First-principles data

Task: estimate the transition-state theory on optB88-vdW//r2SCAN+rVV10 result for pentakis(dimethylamido)tantalum adsorbed on a full inhibitor layer of aniline (bound by aniline → C6H6N* + ½ H2; 2.7 per nm²) on bare W(110) (1.48 nm² cell, gas at 10 Pa) (remark: not checked against measurements; with estimated vibrations).
Answer: log10 of the equilibrium fractional coverage by the intact molecule, ignoring reactions (250 °C) -4.9

Task: estimate the transition-state theory on r2SCAN+rVV10 result for H2 adsorbed on amorphous SiO2 with 4.1 OH per nm², carrying the product of O-H* + Ru(acac)2(CO)2 → O-Ru(acac)(CO)2* + Hacac (1.45 nm² cell, gas at 10 Pa) (remark: not checked against measurements; one patch of a glass that a learned potential made; the precursor's own reaction is doubtful; the slab has a lower form).
Answer: log10 of the equilibrium fractional coverage by the intact molecule, ignoring reactions (250 °C) -3.8

Q: What does transition-state theory on r2SCAN+rVV10 give for TiI4 adsorbed on a full inhibitor layer of butanethiol (bound by BuSH → C4H9S* + ½ H2; 6.1 per nm²) on bare Cu(111) (1.48 nm² cell, gas at 10 Pa) (remark: not checked against measurements; with estimated vibrations)?
A: The log10 of the equilibrium fractional coverage by the intact molecule, ignoring reactions (400 °C) is -9.9.

Q: What does transition-state theory on optB88-vdW//r2SCAN+rVV10 give for Mo(CO)6 adsorbed on a full inhibitor layer of hexanethiol (bound by HexSH → C6H13S* + ½ H2; 5.6 per nm²), less one molecule per cell, on clean TiN(100) (1.78 nm² cell, gas at 10 Pa) (remark: not checked against measurements; with estimated vibrations)?
A: The log10 of the equilibrium fractional coverage by the intact molecule, ignoring reactions (250 °C) is -6.5.